clean GaP(001) (2×4) surface reconstructed with mixed dimers, reaction H2O(g) → OH* + H* (dissociative adsorption; OH goes to the Ga atom and H to the P atom) at the two atoms of one dimer (bare Ga and bare P), 2.36 nm² cell by HSE06-D3(BJ)//r²SCAN+rVV10 (remark: not checked against measurements) → pre-reaction adsorption energy (negative = energetically favorable) -0.55 eV, E_rxn of the product vs. separated reactants -0.74 eV